{"compound": "Au2In3Sn2", "space_group": "I4mm", "method": "DFT-r2SCAN", "remark": "doubtful: it includes the strain energy of another functional's geometry", "formation energy [eV per atom]": -0.01}